{"formula": "KTiPSe5", "sg": "C2/m, monoclinic", "case": "(001) face, 13.1 Å thin film", "xc": "HSE06", "theoretical band gap [eV]": 1.86}
{"formula": "Sr2AgZn", "sg": "P4/mmm, tetragonal", "case": "(110) face, 5.4 Å thin film", "xc": "r2SCAN+SOC", "work function [eV]": 2.57}